Compound & Symmetry & Case & Theory & Remark & Result \\
\hline
RbHoSeS & R3m & - & hybrid DFT (HSE06) & 4f levels left out & calculated band gap 2.85 eV \\
YbIr6Si4 & P-6m2 & 193Ir Mössbauer spectrum & DFT (r2SCAN) & - & mean isomer shift δ with respect to metallic iridium -0.50 mm/s \\
PaHTeS & R3m & - & r²SCAN+rVV10 & - & volume 22.3 Å³ per atom \\
ZrV$_2$O$_6$ & Cm & - & r²SCAN+U & - & elastic constant C$_{46}$ 6.4 GPa \\
CaCrF$_4$ & I4/mcm & - & r²SCAN+U & - & elastic constant C$_{11}$ 126 GPa; elastic constant C$_{12}$ 56.9 GPa; elastic constant C$_{13}$ 59.2 GPa; elastic constant C$_{33}$ 166 GPa; elastic constant C$_{44}$ 40.5 GPa; elastic constant C$_{66}$ 40.2 GPa \\
LaAsSe & Cmce & - & r²SCAN+rVV10 & - & solar absorptance α$_s$ (opaque) 60 %; T$_{vis}$ of a 10 nm film 50 %; spectral width of the indefinite-permittivity range 0.00 eV; average imaginary part of the interband relative permittivity (800–2500 nm) 15 \\
Zr$_3$Co$_4$As$_4$ & Pm & - & DFT (r2SCAN) & - & mean Bader charge on zirconium atoms 1.58 e; mean Bader charge on cobalt atoms -0.15 e; mean Bader charge on arsenic atoms -1.04 e \\
Cd$_2$Zn$_2$TeSe$_3$ & C2 & - & r²SCAN+rVV10 & - & electron effective mass along a direction 31° from the reciprocal axis c* 0.11 mₑ; electron effective mass along [010] 0.12 mₑ; electron effective mass at 31° from the a axis 0.12 mₑ \\